At the r²SCAN level, Al1 In1 P2 in #156 (at 2 GPa) shows a min. optical phonon freq. at Γ (imag. as negative) of 78.05 cm⁻¹, a lattice thermal conductivity at 300 K, averaged over x, y and z of 45.35 W/m·K, a phonon thermal conductivity κ_ph in the plane normal to c at 300 K of 51.55 W/m·K, a lattice thermal conductivity parallel to c (300 K) of 32.94 W/m·K and an average lattice thermal conductivity of the isotopically pure crystal at 300 K of 45.53 W/m·K.